Calculated properties

Compound; Symmetry; Functional; Remark; Highest optical phonon frequency at Γ [cm^-1]
Mg3N2; P6_3/mmc, No. 194; hybrid DFT (HSE06); without LO-TO splitting; 696
Ba2CrSbSO5; I4mm, No. 107; DFT (PBEsol); without LO-TO splitting; 543